4H-SiC (space group P63mc), +3% uniaxial strain along [0001] by PBE+D3(BJ) -> electron effective mass 0.35 m₀; vs experiment: unstrained SiC (4H, P63mc): electron mass = 0.36 m_e (300 K)
TlSbO2 (space group P4mm) by PBE -> electron effective mass 0.31 m₀
Al₃GaO₆ (space group R3), strained +1.5% in shear between [112̄0] and [11̄00] by PBEsol -> electron effective mass 0.38 m₀
BiGaS₂Te (space group Imm2) by LDA -> electron effective mass 0.84 m₀